First-principles data

Formula & Symmetry & System & Method & Remark & Result \\
\hline
CuPdTi$_4$ & P4/mmm & on the lattice of Zr4PdCu & r²SCAN & - & density of states within about 0.2 eV of the Fermi energy 0.838 states/eV per atom; G$_{VRH}$ 29.73 GPa; Young's modulus (Voigt–Reuss–Hill average) 71.42 GPa; elastic stiffness coefficient c$_{11}$ 86.24 GPa; elastic stiffness coefficient c$_{12}$ 8.90 GPa; elastic stiffness coefficient c$_{13}$ 29.36 GPa \\
NiLaMg$_2$Ba & P4/mmm & - & SevenNet-l3i5 (machine-learned potential) & - & softest optical mode frequency at q = 0 (negative if unstable) -53.63 cm⁻¹ \\
ordered Co$_3$Al$_{2.5}$Ga$_{1.5}$ & Pm & Pm order with 75% unlike pairs & PET-OMat-S (machine-learned potential) & - & heat of formation -0.41 eV/atom \\
ordered PbSn$_{0.5}$Si$_{0.5}$P$_2$ & I$\bar{4}$ & - & GLLB-SC & - & CBM effective mass 0.34 m0 \\
NiCoFeMn & I$\bar{4}$m2 & - & LDA & doubtful: it includes the strain energy of another functional's geometry & heat of formation 0.04 eV/atom \\
P$_4$Se$_3$ & R$\bar{3}$m & - & rev-vdW-DF2 & - & heat of formation 0.06 eV/atom \\
PdCr$_2$Te$_6$ & P$\bar{3}$1m & +1% uniaxial strain along [11-20] & OFR2 & - & computed band gap E$_g$ 0.00 eV \\
ordered Hg$_{0.375}$Zn$_{0.625}$S$_{0.75}$Se$_{0.25}$ & P3m1 & - & MACE-MPA-0 (machine-learned potential) & - & softest optical mode frequency at q = 0 (negative if unstable) 17.53 cm⁻¹ \\
Al$_2$RhFe & P4/mmm & on the lattice of FeCoAl2 & PBEsol+SOC & - & computed band gap E$_g$ 0.00 eV \\
SiZr$_3$SnO$_{10}$ & R3m & - & HSE06 & - & computed E$_g$^dir 3.657 eV \\
GaAgSO & P1 & P1 order with 55% unlike pairs & PBEsol & doubtful: a label or description may not fit the structure that was computed & photon energy at which the absorption coefficient reaches 10 μm⁻¹ 2.477 eV; reflectance at 589 nm 23.42 %; refractive index at 589 nm 2.856; k at 589 nm 0.225; refractive index at 193 nm 2.212; k at 193 nm 1.520 \\
FeSc$_2$CaSe$_6$ & R$\bar{3}$ & - & AM05+U+SOC & - & net magnetic moment μ 0.47 μB/atom \\
W$_3$Ti$_3$CN$_5$ & P3m1 & - & HSE06 & - & computed band gap E$_g$ 0.00 eV \\
corundum-type Ta$_2$Mg$_4$O$_9$ & - & +1.5% biaxial strain in the (0001) plane, other dimensions held & PBEsol & - & E$_{strained}$ − E$_{unstrained}$ 5.436 meV atom⁻¹; average in-plane stress (tensile positive) 5.651 GPa \\
Li$_3$PSe$_4$ & I$\bar{4}$2m & - & HSE06 & - & CBM effective mass 0.98 m0 \\
CuPt$_4$Ni$_3$ & P4/mmm & - & SevenNet-l3i5 (machine-learned potential) & without LO-TO splitting & highest optical phonon frequency at Γ 257 cm⁻¹ \\